DFT results

1. rhombohedral Be<sub>3</sub>TaBO<sub>7</sub> (space group R3m): r²SCAN energy of formation -2.89 eV per atom
2. tetragonal ZrIn (space group P4/mmm): phonons alone in PBEsol, at 300 K mean free path of electrons at 300 K 8.0 nm
3. hexagonal AcAlSi (space group P-6m2): PBE net moment 0.00 μB per atom
4. cubic BaHgI<sub>2</sub> (space group Fm-3m): HSE06 calculated least direct gap 3.38 eV